DFT results

When UBi2O6 in P-3m1, No. 164 (+3% biaxial strain in the (0001) plane, other dimensions held) is calculated with PBEsol, the hole effective mass m_h* harmonically averaged over directions is 1.940 m₀, the strain energy is 26.34 meV per atom and the average in-plane normal stress (+ tensile, − compressive) is 9.543 GPa.
We ran mTASK on bcc argon (remark: doubtful) and found that its hole effective mass m_h* harmonically averaged over directions is 5.764 m₀.